{"formula": "C₂H₄AgN₅O₅", "sg": "Cc", "case": "CB electrons", "xc": "HSE06+SOC", "remark": "The electrons are so heavy that they may hop rather than move in bands, which the calculation assumes", "Seebeck coefficient at 300 K and a carrier concentration of 1e+18 cm⁻³ [uV/K]": -769, "Seebeck coefficient at 300 K and a carrier concentration of 1e+19 cm⁻³ [uV/K]": -570, "Seebeck coefficient at 300 K and a carrier concentration of 1e+20 cm⁻³ [uV/K]": -372, "Seebeck coefficient at 300 K and a carrier concentration of 1e+21 cm⁻³ [uV/K]": -172}
{"formula": "GaAlN₂", "sg": "Pmc2₁", "xc": "r²SCAN", "remark": "signs depend on the cell's orientation", "d32 coefficient for second-harmonic generation [pm/V]": -1.16, "d31 coefficient for second-harmonic generation [pm/V]": -0.80, "d33 coefficient for second-harmonic generation [pm/V]": -0.04}
{"formula": "NiFe₂(PO₄)₃", "sg": "R-3c", "xc": "r²SCAN+U", "average second-order on-site IFC of Ni atoms [N/m]": 126, "average second-order on-site IFC of Fe atoms [N/m]": 247, "average second-order on-site IFC of P atoms [N/m]": 831, "average second-order on-site IFC of O atoms [N/m]": 321}
{"formula": "Al₂GeTe", "sg": "I-42d", "xc": "r²SCAN and r²SCAN+rVV10", "maximum polar-mode LO frequency ωLO [cm-1]": 404}
{"formula": "NiRh₂F₁₂", "sg": "P-1", "xc": "r²SCAN+U+rVV10", "closest Rh–F contact distance [Å]": 1.80, "closest Ni–F contact distance [Å]": 1.97}
{"formula": "BaMgSiS₄", "sg": "P2₁/m", "case": "CB electrons", "xc": "r²SCAN+SOC", "Seebeck coefficient at 600 K and a carrier concentration of 1e+18 cm⁻³ [uV/K]": -721, "Seebeck coefficient at 600 K and a carrier concentration of 1e+19 cm⁻³ [uV/K]": -523, "Seebeck coefficient at 600 K and a carrier concentration of 1e+20 cm⁻³ [uV/K]": -326, "Seebeck coefficient at 600 K and a carrier concentration of 1e+21 cm⁻³ [uV/K]": -136}
{"formula": "chalcopyrite CuInSe2", "sg": "I-42d", "case": "electrons", "xc": "r²SCAN+SOC", "remark": "The undoped crystal's own electrons and holes change the coefficient by 10 μV/K or more up to 10¹⁸ per cm³ at 300 K, up to 10¹⁸ at 600 K and up to 10¹⁹ at 900 K, and the second set's often at heavier doping and lower temperature too. Those values hang on the gap, and on giving electrons and holes the same relaxation time. r2SCAN can close a real gap", "Seebeck coefficient at 300 K and a carrier concentration of 1e+18 cm⁻³ [uV/K]": -74, "Seebeck coefficient at 300 K and a carrier concentration of 1e+19 cm⁻³ [uV/K]": -49}
{"formula": "Mg2CdS3", "sg": "Fdd2", "xc": "r²SCAN", "mean vibrational wavenumber of the Mg sublattice [cm-1]": 260, "mean vibrational wavenumber of the Cd sublattice [cm-1]": 99, "mean vibrational wavenumber of the S sublattice [cm-1]": 242}
{"formula": "Bi₃In₃Se₈", "sg": "R-3m", "xc": "r²SCAN+rVV10", "E_f [eV/atom]": -0.46}
{"formula": "strontium metavanadate (SrV₂O₆)", "sg": "C2/c", "xc": "r²SCAN", "static εr": 7.1}
{"formula": "LaCuTe₂", "sg": "P2/m", "case": "calculated at 300 K", "xc": "r²SCAN+rVV10", "single-grain lattice thermal conductivity κl (a axis, 100 nm grain) [W/(m K)]": 1.1, "b-axis lattice thermal conductivity of a single 100 nm grain [W/(m K)]": 2.3, "intragranular κ_lat along the c axis (grain size 100 nm) [W/(m K)]": 1.5}
{"formula": "Pb(SCN)2", "sg": "C2/c", "xc": "r²SCAN+rVV10", "√⟨u²⟩ per Cartesian component for Pb at 0 K [Å]": 0.041, "√⟨u²⟩ per Cartesian component for C at 0 K [Å]": 0.068, "√⟨u²⟩ per Cartesian component for N at 0 K [Å]": 0.075, "√⟨u²⟩ per Cartesian component for S at 0 K [Å]": 0.069}